When an AlGaN2(010) slab [Pna21] (thickness t = 9.4 Å) is calculated with WC, the calculated E_gap is 2.50 eV.
We ran DFT (r2SCAN) on Hf4Ni2PdPtSi4 [Pm] and found that its formation energy is -0.87 eV atom⁻¹.
When the Li_Sn defect in scrutinyite-type tin(IV) oxide (substitution level 1/16) is calculated with hybrid DFT (HSE06), the ΔE_sub is 6.83 eV.
We ran DD-PBE0 on Ge2S3Se [Cm] and found that its calculated width of the largest electronic gap close to EF is 3.135 eV and its calculated gap between the highest occupied and lowest unoccupied levels is 3.135 eV.
When an Al2GeLa8(001) slab [C2/m] (thickness t = 13.4 Å) is calculated with DFT (LDA), the electronic DOS in a window of about ±0.2 eV centered on the Fermi energy is 1.139 states/eV per atom.
We ran r2SCAN+SOC on the Vac_Ca^× defect in Ca3N8Nb3Ta [R-3m] (pure-element reservoirs, 30-atom supercell) (remark: doubtful: it includes the strain energy of another functional's geometry) and found that its ΔEf is 2.89 eV.
When a 2D form of HfS6SnZr [R3] (3-layer stack) is calculated with optB88-vdW, the electron affinity (EA) is 6.14 eV.
When Bi substituting for Si in high-pressure clinoenstatite (MgSiO3) [C2/c] (1 in 8) is calculated with hybrid DFT (HSE06), the calculated width of the largest electronic gap close to EF is 3.134 eV, the calculated gap between the highest occupied and lowest unoccupied levels is 1.562 eV, the net μ_spin per cell is 1 μB and the highest spin moment of any atom is 0.243 μB. Experimentally, undoped MgSiO3 (enstatite, Pbca) has a band gap of 8.8 eV (300 K, normal-incidence specular reflectance).
We ran hybrid DFT (HSE06) on the (100) surface of BaVNiP2 [I-4m2] (5.8 Å film) and found that its net magnetic moment μ is 0.36 Bohr magnetons per atom.
We ran DFT (r2SCAN) on the Vac_As^× defect (site 2 of 7) in Al2As7Ga4In [R3m] (42-atom supercell) and found that its mean outward NN displacement Δr around the defect is -0.232 Å and its maximum change in position of a host atom is 0.538 Å.
When the (110) face of vacancy-ordered double perovskite rubidium hexabromopalladate(IV) (thickness t = 7.3 Å) is calculated with DFT (r2SCAN), the electron affinity (EA) is 5.63 eV.
We ran hybrid DFT (HSE06) on Sr8RhAu2 [C2/m] (remark: doubtful: it includes the strain energy of another functional's geometry) and found that its formation energy is -0.37 eV atom⁻¹.
When a ClHORb2(010) slab [P21/m] (thickness t = 4.4 Å) is calculated with DFT (PBEsol), the specific surface energy is 0.23 J m-2.
When a Cl6Cs2HgPd(100) slab [I4/mmm] (thickness t = 11.1 Å) is calculated with hybrid DFT (HSE06), the specific surface energy is 0.14 J m-2.
We ran r2SCAN+rVV10 on an Al5NbNi4(101) slab [P4/mmm] (thickness t = 8.4 Å) and found that its calculated E_gap is 0.00 eV.
We ran DFT (PBEsol) on the Au_Ga^× defect (site 3 of 3) in AgAu3Ga4Y2 [P-4m2] (pure-element reservoirs, 30-atom supercell) and found that its ΔEf is 0.77 eV.